Calculated properties

ULiN2(001) surface (space group I41/amd, No. 141), 13.8 Å film by PBEsol+D3(BJ) -> magnetic moment 0.25 μ_B/atom
PdPt2Te6 (space group P-31m, No. 162) by DFT (PBEsol) (remark: without LO-TO splitting) -> highest Γ-point phonon frequency 177 cm-1
VRh3 (space group Pm-3m), Ta substituting for V, 1 in 8 by DFT (r2SCAN) -> energy of substitution -0.81 eV
Ga4Ni2CoCa(11-20) surface (space group R-3m, No. 166), 8.0 Å film by DFT (r2SCAN) -> specific surface energy 1.28 J/m2
Zr2MoCu, (110) film, about 7 Å thick, with Zn for the outermost Cu by DFT (PBEsol) -> electronic DOS in a window of about ±0.2 eV centered on the Fermi energy 0.987 states/eV per atom
Ga2CuMg6 (space group P-62m, No. 189), neutral missing Ga atom, 27-atom cell, from the pure elements by DFT (r2SCAN) (remark: doubtful) -> formation energy E_f 0.93 eV
MgZn6Te7 (space group R3m), Al substituting for Zn (site 5 of 6), 1 in 18 by DFT (r2SCAN) -> lattice parameter a 4.386 Å, c-axis length 74.62 Å, mean dopant-site bond length (CN = 4) 2.692 Å, change in average atomic volume 1.047 %
Pd2AuBi, (110) film, about 9 Å thick by DFT (PBEsol) (remark: doubtful) -> electronic DOS in a window of about ±0.2 eV centered on the Fermi energy 0.463 states/eV per atom
Zn4CdMgTe6 (space group Pmm2, No. 25), neutral missing Te atom (site 5 of 6), 24-atom cell by CAM-B3LYP -> calculated largest energy gap near the Fermi level 4.707 eV, calculated energy separation between the highest filled and lowest empty states 4.707 eV
Sc2LuMg3N3O3 (space group C2/m, No. 12) by SevenNet-l3i5 (machine-learned potential) -> GH 113.6 GPa, VRH-averaged elastic modulus E 277.1 GPa, maximum phonon frequency at Γ (simulation cell) 614.5 cm-1, energy of mixing ΔE_mix (reference states: MgScNO and MgLuNO, both in space group P4/mmm) 3.919 meV/atom, VRH Poisson's ratio 0.220, longitudinal acoustic velocity (polycrystalline average) 7.723 km/s
Ni2Ge (space group P63/mmc, No. 194), Pt replacing Ni (14-fold site), 1 in 24 by DFT (r2SCAN) -> energy of substitution 0.04 eV
Mo2SSeTe2 (space group Cm, No. 8), 2D sheet, 3 layers by HSE06+D3 (remark: doubtful) -> valence band maximum below the vacuum level 5.47 eV
Rh5Co8Ni3 (space group P3m1) by DFT (r2SCAN) -> lattice parameter a 2.582 Å, c-axis length 32.86 Å
SnW2MoS8 (space group Pmm2), I substituting for S (next to 1 Mo and 2 W), 1 in 16 by r2SCAN+D3(BJ) -> electronic DOS in a window of about ±0.4 eV centered on the Fermi energy 0.239 states/eV per atom
CuI2Br(001) surface (space group P21/m, No. 11), 10.3 Å film by DFT (r2SCAN) -> specific surface energy 0.16 J/m2
RhLa2Si3 (space group P6/mmm, No. 191), Ge replacing Si, 1 in 12 by DFT (r2SCAN) -> energy of substitution 0.04 eV
GaIn2Te3(100) surface (space group I4/mmm, No. 139), 8.6 Å film by SCAN+rVV10 -> electronic DOS in a window of about ±0.2 eV centered on the Fermi energy 0.316 states/eV per atom
Co4InSe8 (space group F-43m), Bi substituting for In, 1 in 4 by hybrid DFT (HSE06) -> electronic DOS in a window of about ±0.4 eV centered on the Fermi energy 0.271 states/eV per atom
ZrIrCo4 (space group F-43m), Zn substituting for Co, 1 in 16 by DFT (PBEsol) -> electronic DOS in a window of about ±0.4 eV centered on the Fermi energy 1.244 states/eV per atom, spin polarisation of the electronic states near the Fermi level -53.42 %, M_tot per cell 21.44 Bohr magnetons, largest atomic spin magnetic moment 1.472 Bohr magnetons
SnW2S4Se2, neutral Sn on the Se site (8-fold site) in a sheet, 27-atom cell by PBE0@PBE (remark: doubtful) -> calculated largest energy gap near the Fermi level 1.385 eV, calculated energy separation between the highest filled and lowest empty states 1.385 eV
TlNa2As(010) surface (space group P21/m, No. 11), 4.5 Å film by DFT (PBEsol) -> specific surface energy 0.38 J/m2
Al6Zn2Sr (space group P4/mmm, No. 123), La replacing Sr, 1 in 4 by MS-PBEl (remark: doubtful) -> electronic DOS in a window of about ±0.4 eV centered on the Fermi energy 0.413 states/eV per atom
AuPd3Mg4 (space group R-3m, No. 166) by PET-OMAD-S (machine-learned potential) -> lowest ω_opt(Γ) (< 0 if imaginary) 65.88 cm-1
B2 PtAl (space group Pm-3m) by v2-sregTM (remark: doubtful) -> electronic DOS in a window of about ±0.4 eV centered on the Fermi energy 0.346 states/eV per atom
stibnite Sb2S3 (space group Pnma, No. 62), Br replacing S (3-fold site), 1 in 24 by r2SCAN+D4 (remark: doubtful: it includes the strain energy of another functional's geometry) -> energy of substitution 0.28 eV
NbNaK2O4(100) surface (space group I-4, No. 82), 8.6 Å film by SevenNet-l3i5 (machine-learned potential) -> specific surface energy 0.44 J/m2
NbCo2Sn (space group Pmma), neutral Co vacancy (site 1 of 2), 32-atom cell by hybrid DFT (HSE06) -> electronic DOS in a window of about ±0.4 eV centered on the Fermi energy 0.272 states/eV per atom, spin polarisation of the electronic states near the Fermi level 78.06 %, M_tot per cell 20.94 Bohr magnetons, largest atomic spin magnetic moment 1.596 Bohr magnetons
Sc4O5(001) surface (space group I4/m, No. 87), 8.6 Å film by DFT (LDA) (remark: doubtful: it includes the strain energy of another functional's geometry) -> specific surface energy 1.28 J/m2
Ga2GeO5 (space group Pnnm, No. 58), Cd replacing Ga (6-fold site), 1 in 8 by r2SCAN+rVV10 (remark: doubtful: the moment doesn't fit the electron count, so bands are partly filled on this k-mesh) -> M_tot per cell 0.500 Bohr magnetons, largest atomic spin magnetic moment 0.121 Bohr magnetons
Zn4Y8Ge4AsN15 (space group Cm, No. 8) by GW (G₀W₀@r2SCAN) -> calculated largest energy gap near the Fermi level 1.911 eV, calculated energy separation between the highest filled and lowest empty states 1.911 eV
Heusler AlCo2Nb(110) surface, 8.3 Å film by DFT (PBEsol) -> avg. NN distance rNN 2.456 Å, extent of the slab's atomic coordinates along the surface normal 6.389 Å, minimum interatomic distance 2.378 Å
NbRhO4 (space group P2/c, No. 13) by r2SCAN+D3(BJ) -> formation energy from the elements -2.06 eV per atom